Formula & System & Method & Remark & Result \\
\hline
reaction Si(CH3)(N(CH3)2)* → SiN(CH3)2* + CH3* on Mo(110) & - & optB88-vdW//rev-vdW-DF2 & not checked against measurements & surface reaction energy ΔE, each adsorbate in its own cell -0.15 eV \\
loss of one O atom from adsorbed CFO to the Rh(211) surface, leaving CF* and O* & - & rev-vdW-DF2 & not checked against measurements & surface reaction energy ΔE, each adsorbate in its own cell -0.09 eV \\
the reaction cyclo[CH2CH2CH2CH2CH2]* → cyclo[CH2CH2CH2CH2CH]* + H* on Hf/N-terminated HfN(100) & - & r2SCAN+rVV10//rev-vdW-DF2 & not checked against measurements; the program warned about an electronic state & surface reaction energy ΔE, each adsorbate in its own cell -0.55 eV \\
surface decomposition of CH3CH(CH3)N* to CH3C(CH3)N* + H* on the Al termination of θ-CuAl2(001) & - & rev-vdW-DF2 & not checked against measurements & surface reaction energy ΔE, each adsorbate in its own cell 0.84 eV \\
amorphous SiO2 surface with an OH density of 4.1 nm⁻² & reaction O-H* + Hf(NMe2)4 → O-Hf(NMe2)3* + HNMe2 (Hf(NMe2)4 = tetrakis(dimethylamido)hafnium) at a full inhibitor layer of (3-aminopropyl)triethoxysilane (bound by APTES + H* → SiC7H18NO2* + C2H6O; 1.4 per nm²), less one molecule per cell,, 1.45 nm² supercell & r2SCAN+rVV10 & not checked against measurements; one patch of a glass that a learned potential made; the slab has a lower form & reaction energy from the separated reactants to the adsorbed products -2.23 eV; E(separated products) − E(separated reactants) -1.78 eV \\
(3 NH2 + 1 NH3) per 4 top Al atoms on AlN(0001) & reaction N-H* + MoO2Cl2 → N-MoO2Cl* + HCl, 1.00 nm² supercell & HSE06-D3(BJ)//r2SCAN+rVV10 & not checked against measurements; other bonds change too; the polar slab has an unscreened field & E(separated products) − E(separated reactants) -0.52 eV \\
the reaction Ti(C2H5)Cl3* → TiCl3* + C2H5* on Al-terminated γ-TiAl(110) & - & optB88-vdW//rev-vdW-DF2 & this method puts whole depositions too far uphill & surface reaction energy ΔE, each adsorbate in its own cell 0.37 eV \\
clean (110) facet of W & reaction HfCp(NMe2)3 → Hf(C5H5)(NMe2)2* + NMe2* (HfCp(NMe2)3 = (cyclopentadienyl)tris(dimethylamido)hafnium) at a full inhibitor layer of butyl(dimethylamino)dimethylsilane (bound by SiMe2(nBu)(NMe2) → SiC8H20N* + ½ H2; 2.0 per nm²), less one molecule per cell,, 1.48 nm² supercell & rev-vdW-DF2//r2SCAN+rVV10 & not checked against measurements; other bonds change too & reaction energy from the separated reactants to the adsorbed products -1.85 eV \\